C15 HfZn2 in Fd-3m | PET-OMat-S (machine-learned potential) | bulk modulus: 110 GPa
fcc Ir in Fm-3m | PBEsol | bulk modulus: 391 GPa [experiment: bulk modulus 355 GPa (fcc, 300 K)]
BaSrZr2O6 in Amm2 | rigid-ion Morse (force field) (remark: doubtful) | bulk modulus: 181 GPa
cubic Si7Ge in P-43m | PET-MAD-S 1.6 (machine-learned potential) | bulk modulus: 85 GPa
trigonal HfTiCN in P3m1 | PET-MAD-S 1.6 (machine-learned potential) | bulk modulus: 235 GPa
tetragonal Ba2ZrNbO6 in P4/mmm | SevenNet-0 (machine-learned potential) | bulk modulus: 149 GPa
cubic BZO, started as R3m | PBEsol | bulk modulus: 163 GPa
trigonal CdZnS2 in P3m1 | PET-OMat-S (machine-learned potential) | bulk modulus: 59 GPa